DFT results

| Formula | Symmetry | System | Functional | Result |
|---|---|---|---|---|
| (10-14) surface of MnCl2 | - | top Mn atom (originally bonded to 5 Cl) carrying 1 THF, surface area of 1.58 nm² per cell | r2SCAN+rVV10 | Bader charge of the Mn atom 1.46 e; total Bader charge of the ligands 0.05 e; outward displacement of the Mn atom 0.29 Å; length of the Mn atom's shortest bond to the surface 2.46 Å; number of the Mn atom's remaining bonds to the surface 5 |
| InAlP2 | P-4m2 | Mn on Al's site | DFT-r2SCAN | Bader charge of the Mn atom (defect charge +1) 1.02 e; Bader charge of the Mn atom (defect charge 0) 1.03 e; Bader charge of the Mn atom (defect charge -1) 1.02 e |